{"compound": "Fe2Se3S", "space_group": "Pm", "method": "r2SCAN", "root-mean-square displacement of sulfur atoms along a at 298 K [Å]": 0.063, "rms displacement of S along the b axis at 298 K [Å]": 0.063, "rms displacement of S along c at 298 K [Å]": 0.060}
{"compound": "HfMoSi", "space_group": "Pnma, orthorhombic", "method": "r2SCAN", "root-mean-square displacement of silicon atoms along a at 298 K [Å]": 0.062, "rms displacement of Si along the b axis at 298 K [Å]": 0.061, "rms displacement of Si along c at 298 K [Å]": 0.061}
{"compound": "Ca4Mn2O7", "space_group": "Cmce, orthorhombic", "method": "r²SCAN+U", "root-mean-square displacement of oxygen atoms along a at 298 K [Å]": 0.079, "rms displacement of O along the b axis at 298 K [Å]": 0.099, "rms displacement of O along c at 298 K [Å]": 0.093}
{"compound": "LaRu2Si2", "space_group": "I4/mmm, tetragonal", "method": "r2SCAN", "rms displacement of La along c at 298 K [Å]": 0.076, "La RMS displacement ⊥ c at 298 K [Å]": 0.075, "rms displacement of Ru along c at 298 K [Å]": 0.072, "Ru RMS displacement ⊥ c at 298 K [Å]": 0.055, "rms displacement of Si along c at 298 K [Å]": 0.081, "Si RMS displacement ⊥ c at 298 K [Å]": 0.064}
{"compound": "ordered Ba0.75Sr0.25S", "space_group": "Cmmm, orthorhombic", "method": "r²SCAN+rVV10", "root-mean-square displacement of barium atoms along a at 298 K [Å]": 0.097, "rms displacement of Ba along the b axis at 298 K [Å]": 0.097, "rms displacement of Ba along c at 298 K [Å]": 0.096, "root-mean-square displacement of strontium atoms along a at 298 K [Å]": 0.099, "rms displacement of Sr along the b axis at 298 K [Å]": 0.099, "rms displacement of Sr along c at 298 K [Å]": 0.102}
{"compound": "AgRhGeS4", "space_group": "Imma, orthorhombic", "method": "r2SCAN", "root-mean-square displacement of silver atoms along a at 298 K [Å]": 0.104, "rms displacement of Ag along the b axis at 298 K [Å]": 0.110, "rms displacement of Ag along c at 298 K [Å]": 0.108, "root-mean-square displacement of rhodium atoms along a at 298 K [Å]": 0.066, "rms displacement of Rh along the b axis at 298 K [Å]": 0.065, "rms displacement of Rh along c at 298 K [Å]": 0.064}
{"compound": "Ba2Sr(BO3)2", "space_group": "C2/m", "method": "r2SCAN", "root-mean-square displacement of barium atoms along a at 298 K [Å]": 0.080, "rms displacement of Ba along the b axis at 298 K [Å]": 0.092, "rms displacement of Ba along c at 298 K [Å]": 0.109, "root-mean-square displacement of strontium atoms along a at 298 K [Å]": 0.083, "rms displacement of Sr along the b axis at 298 K [Å]": 0.086, "rms displacement of Sr along c at 298 K [Å]": 0.088}
{"compound": "ZnGe(PO4)2", "space_group": "C2/m", "method": "r2SCAN", "root-mean-square displacement of zinc atoms along a at 298 K [Å]": 0.082, "rms displacement of Zn along the b axis at 298 K [Å]": 0.177, "rms displacement of Zn along c at 298 K [Å]": 0.108, "root-mean-square displacement of germanium atoms along a at 298 K [Å]": 0.059, "rms displacement of Ge along the b axis at 298 K [Å]": 0.062, "rms displacement of Ge along c at 298 K [Å]": 0.065}
{"compound": "EuFe2As2", "space_group": "I4/mmm, tetragonal", "method": "r2SCAN", "rms displacement of Eu along c at 298 K [Å]": 0.126, "Eu RMS displacement ⊥ c at 298 K [Å]": 0.100, "rms displacement of Fe along c at 298 K [Å]": 0.108, "Fe RMS displacement ⊥ c at 298 K [Å]": 0.091, "rms displacement of As along c at 298 K [Å]": 0.101, "As RMS displacement ⊥ c at 298 K [Å]": 0.093}
{"compound": "MgCoFe4O8", "space_group": "R3m, rhombohedral", "method": "r²SCAN+U", "rms displacement of Mg along c at 298 K [Å]": 0.063, "Mg RMS displacement ⊥ c at 298 K [Å]": 0.074, "rms displacement of Co along c at 298 K [Å]": 0.069, "Co RMS displacement ⊥ c at 298 K [Å]": 0.068, "rms displacement of Fe along c at 298 K [Å]": 0.069, "Fe RMS displacement ⊥ c at 298 K [Å]": 0.064}
{"compound": "Li2HgGeSe4", "space_group": "I-42m, tetragonal", "method": "r²SCAN+rVV10", "rms displacement of Se along c at 298 K [Å]": 0.131, "Se RMS displacement ⊥ c at 298 K [Å]": 0.127}
{"compound": "Cu7Ag", "space_group": "P4/mmm, tetragonal", "method": "r2SCAN", "rms displacement of Cu along c at 298 K [Å]": 0.087, "Cu RMS displacement ⊥ c at 298 K [Å]": 0.087, "rms displacement of Ag along c at 298 K [Å]": 0.106, "Ag RMS displacement ⊥ c at 298 K [Å]": 0.078}
{"compound": "LiYSe2", "space_group": "R-3m, rhombohedral", "method": "r2SCAN", "rms displacement of Li along c at 298 K [Å]": 0.187, "Li RMS displacement ⊥ c at 298 K [Å]": 0.211, "rms displacement of Y along c at 298 K [Å]": 0.109, "Y RMS displacement ⊥ c at 298 K [Å]": 0.086, "rms displacement of Se along c at 298 K [Å]": 0.096, "Se RMS displacement ⊥ c at 298 K [Å]": 0.094}
{"compound": "ZnAl2Te2Se2", "space_group": "P1, triclinic", "method": "r²SCAN+rVV10", "root-mean-square displacement of tellurium atoms along a at 298 K [Å]": 0.106, "rms displacement of Te along the b axis at 298 K [Å]": 0.101, "rms displacement of Te along c at 298 K [Å]": 0.104, "root-mean-square displacement of selenium atoms along a at 298 K [Å]": 0.103, "rms displacement of Se along the b axis at 298 K [Å]": 0.106, "rms displacement of Se along c at 298 K [Å]": 0.098}
{"compound": "TiCr2AlC2", "space_group": "P63/mmc", "method": "r2SCAN", "rms displacement of Ti along c at 298 K [Å]": 0.054, "Ti RMS displacement ⊥ c at 298 K [Å]": 0.048, "rms displacement of Cr along c at 298 K [Å]": 0.053, "Cr RMS displacement ⊥ c at 298 K [Å]": 0.056, "rms displacement of Al along c at 298 K [Å]": 0.063, "Al RMS displacement ⊥ c at 298 K [Å]": 0.080}
{"compound": "Mg3Ta2O8", "space_group": "C2/c", "method": "r2SCAN", "root-mean-square displacement of oxygen atoms along a at 298 K [Å]": 0.088, "rms displacement of O along the b axis at 298 K [Å]": 0.092, "rms displacement of O along c at 298 K [Å]": 0.091}